DFT results

According to r2SCAN+rVV10, antipolar orthorhombic (Pbca) ZrO2 with Na on 6.25% of the cation sites and compensating vacancies on 4.69% of the O sites (stress-free, one quasi-random Zr30Na2O61 cell) has a mean Bader charge of Na of 0.88 e, a mean Bader charge of Zr of 2.68 e and a mean Bader charge of O of -1.35 e.